crystal  symmetry  functional  result
WSr2Rb2O6  C2/m  DFT (r2SCAN)  electron effective mass along an axis tilted 5 degrees from [101] 0.77 m_0; m_e*[010] 1.3 m_0; electron effective mass along an axis tilted 11 degrees from [10−1] 1.4 m_0
VFeMg30O32  P4/mmm  r2SCAN+U shifted to the HSE06 gap  optical absorption edge at 1 μm⁻¹ (direct transitions only) 6.23 eV; calculated absorption onset relative to the band gap 3.05 eV; optical absorption edge at 10 μm⁻¹ (direct transitions only) 6.70 eV; direct optical absorption coefficient α at λ = 589 nm 0.00 per μm; limiting efficiency of a 0.5-micrometre-thick solar cell based on the direct absorption spectrum 0.0 %
Al3AgCa2  P6_3/mmc  DFT (r2SCAN)  electron occupation of the 4d subshell per silver atom 9.7; DOS-weighted average of E − E_F over occupied Ag 4d states -5.54 eV; electron occupation of the 3p subshell per aluminum atom 2.8; DOS-weighted average of E − E_F over occupied Al 3p states -2.68 eV
SnPd9Mn2  P4/mmm  DFT (r2SCAN)  net spin moment 0.8 μB/atom
La2BaTe3  Immm  r2SCAN+rVV10  average Bader charge of Ba 1.26 e; average Bader charge of La 1.56 e; average Bader charge of Te -1.46 e
Ga6IrRu5  Immm  DFT (r2SCAN)  average Bader volume of Ru 16.1 Å^3; average Bader volume of Ir 18.4 Å^3; average Bader volume of Ga 10.6 Å^3
In3AuAgPdY3  P-6  DFT (r2SCAN)  bulk elastic modulus 88 GPa
SnMgLa2  Fm-3m  DFT (r2SCAN)  La 5d partial density of states at the Fermi level per eV per La atom 0.85; La 4f partial density of states at the Fermi level per eV per La atom 0.11; Sn 5s partial density of states at the Fermi level per eV per Sn atom 0.060; Sn 5p partial density of states at the Fermi level per eV per Sn atom 0.15
Cu6Pd  R-3m  DFT (r2SCAN)  Drude plasma frequency 7.23 eV; RMS Fermi velocity 9.19 ×10⁵ m/s; product of electrical resistivity ρ and carrier mean free path λ 8.87 ×10⁻¹⁶ Ω m²; lowest plasma frequency ω_p 6.84 eV; max. plasma freq. 7.42 eV; ρ_0λ along the best axis 8.52 ×10⁻¹⁶ Ω m²
La2LuRhO6  P21/c  DFT (r2SCAN)  average Bader volume of La 18.1 Å^3; average Bader volume of Lu 11.1 Å^3; average Bader volume of Rh 11.8 Å^3; average Bader volume of O 12.6 Å^3
PaK2Te3O12  R-3m  DFT (r2SCAN)  real relative permittivity (n² − k²) at 633 nm 3.1; ε_2 at 633 nm 0.27
LiPbNpO5  C2/c  DFT (r2SCAN)  electron occupation of the 6s subshell per lead atom 1.9; Pb 6s-band center vs. VBM (occupied states) -5.13 eV; electron occupation of the 6p subshell per lead atom 0.8; Pb 6p-band center vs. VBM (occupied states) -2.81 eV; electron occupation of the 6d subshell per neptunium atom 1.7; Np 6d-band center vs. VBM (occupied states) -3.43 eV